DFT results

compound	space group	method	remark	result
Zr2InGe	P4/mmm	DFT-PBEsol	-	volumetric mass density 7.773 g cm⁻³; average distance from each atom to its closest neighbor 2.933 Å; unit cell dimension a 3.093 Å; c-axis length 8.261 Å; average distance from the Zr site to its 12 nearest neighbors 3.038 Å
Ni₁₄MoV	Imm2, #44	r2SCAN+rVV10	doubtful: it includes the strain energy of another functional's geometry	ΔE_f 0.0 eV atom⁻¹